| compound | system | theory | remark | result |
|---|---|---|---|---|
| bare wurtzite ZnO(10-10) | Cl atom (in ClMoO2; bonded to Mo, and to Zn of the surface) of reacted MoO2Cl2 (split into ClMoO2 (on O and Zn) and Cl (on Zn)), coverage 0.75 per nm² | HSE06 ΔSCF on r²SCAN+rVV10 geometries | not checked against measurements; other products may be lower | Cl 2p3/2 XPS chemical shift referenced to the Cl atom bonded to Mo in the free MoO$_2$Cl$_2$ molecule -2.69 eV |
| bare a-HfO$_2$ surface | Cl atom (in Cl3Hf; bonded to Hf, and to Hf of the surface) of reacted HfCl4 (split into Cl3Hf (on Hf and O) and Cl (on Hf)), adsorbed at a surface density of 0.84 × 10¹⁴ per cm² | r²SCAN ΔSCF on r²SCAN+rVV10 geometries | not checked against measurements; one small patch, and a learned potential made the glass; other products may be lower | Cl 2p3/2 XPS chemical shift referenced to the Cl atom bonded to Hf in the free HfCl$_4$ molecule -1.11 eV; initial-state component of the Cl 2p3/2 binding energy shift with respect to Cl bound to Hf in gaseous HfCl$_4$ 0.09 eV; final-state contribution to the Cl 2p3/2 core-level shift relative to Cl bonded to Hf in gas-phase HfCl$_4$ -1.20 eV |
| bare alpha-Al$_2$O$_3$ (0001) | Cl atom (bonded to In, and to Al of the surface; one of 3 alike) of intact adsorbed InCl3, adsorbed at a surface density of 0.73 × 10¹⁴ per cm² | HSE06 ΔSCF on r²SCAN+rVV10 geometries | not checked against measurements | Cl 2p3/2 XPS chemical shift referenced to the Cl atom bonded to In in the free InCl$_3$ molecule -0.68 eV |
| clean rutile TiO$_2$(110) surface | Cl atom (in Cl3Ti; bonded to Ti, and to Ti of the surface; one of 2 alike) of the adsorbed product of the step TiCl4 → TiCl3* + Cl*, adsorbed at a surface density of 0.87 × 10¹⁴ per cm² | r²SCAN ΔSCF on r²SCAN+rVV10 geometries | not checked against measurements; the product may have lower forms | Cl 2p3/2 XPS chemical shift referenced to the Cl atom bonded to Ti in the free TiCl$_4$ molecule -1.96 eV; initial-state component of the Cl 2p3/2 binding energy shift with respect to Cl bound to Ti in gaseous TiCl$_4$ -0.51 eV; final-state contribution to the Cl 2p3/2 core-level shift relative to Cl bonded to Ti in gas-phase TiCl$_4$ -1.45 eV |
| bare Mo(110) slab | Cl atom (bonded to 3 Mo of the surface; one of 2 alike) of reacted TaCl5 (split into Cl3Ta (on Mo) and 2 × Cl (on Mo)), adsorbed at a surface density of 0.89 × 10¹⁴ per cm² | r²SCAN ΔSCF on r²SCAN+rVV10 geometries | not checked against measurements; other products may be lower | ΔE$_B$(Cl 2p3/2) + Φ(adsorbate-free surface), relative to the average over 5 Cl bonded to Ta in gaseous TaCl$_5$ -1.90 eV; initial-state part of the Cl 2p3/2 shift (relative to Cl bonded to Ta in gaseous TaCl5, a mean over 5 such atoms, after adding the adsorbate-free surface's work function) 0.72 eV; final-state (screening) part of the Cl 2p3/2 shift (relative to Cl bonded to Ta in gaseous TaCl5, a mean over 5 such atoms, after adding the adsorbate-free surface's work function) -2.62 eV |
| OH-terminated m-ZrO$_2$($\bar{1}$11) (4.5 bridging OH nm⁻²) | Cl atom (in HCl; bonded to H, and to Zr of the surface; accepting an H bond from O, donating an H bond to O) of reacted SOCl2 (split into OS (on O and Zr), HCl (with H from the slab, on Zr) and Cl (on Zr)), adsorbed at a surface density of 0.75 × 10¹⁴ per cm² | HSE06 ΔSCF on r²SCAN+rVV10 geometries | not checked against measurements; other products may be lower | Cl 2p3/2 XPS chemical shift referenced to the Cl atom bonded to S in the free SOCl$_2$ molecule -1.50 eV |
| Ir(111), with a quarter layer of O in fcc hollows (2×2) | Cl atom (bonded to P; one of 3 alike) of intact adsorbed PCl3, coverage 0.98 per nm² | r²SCAN ΔSCF on r²SCAN+rVV10 geometries | not checked against measurements; at best metastable, as a reacted form is lower | Cl 2p3/2 binding energy shift relative to Cl bonded to P in gas-phase PCl$_3$ (work function of the adsorbate-free surface added) -1.55 eV; Cl 2p3/2 BE shift, initial-state part (adsorbate-free surface WF added, reference: Cl bonded to P in gas-phase PCl$_3$) 0.74 eV; Cl 2p3/2 BE shift due to final-state effects, referenced to Cl bound to P in PCl$_3$ vapor (WF of the adsorbate-free surface added to the BE) -2.29 eV |
| β-Si$_3$N$_4$(0001):F,NH (6.0 and 6.0 nm⁻²) | Cl atom (bonded to Hf; one of 4 alike) of intact adsorbed HfCl4, adsorbed at a surface density of 0.67 × 10¹⁴ per cm² | r²SCAN ΔSCF on r²SCAN+rVV10 geometries | not checked against measurements | Cl 2p3/2 XPS chemical shift referenced to the Cl atom bonded to Hf in the free HfCl$_4$ molecule -1.42 eV; initial-state component of the Cl 2p3/2 binding energy shift with respect to Cl bound to Hf in gaseous HfCl$_4$ -0.54 eV; final-state contribution to the Cl 2p3/2 core-level shift relative to Cl bonded to Hf in gas-phase HfCl$_4$ -0.88 eV |